Formula & Symmetry & Case & Method & Result \\
\hline
rhombohedral Sb & - & +3% (101̄0) biaxial strain & r²SCAN & density of states within about 0.2 eV of the Fermi level 0.078 states/eV per atom; energy relative to the unstrained cell 9.170 meV/atom; mean in-plane stress, positive in tension 1.487 GPa \\
Nb₄Cu & C2/m, No. 12 & - & r²SCAN & density of states within about 0.2 eV of the Fermi level 0.959 states/eV per atom \\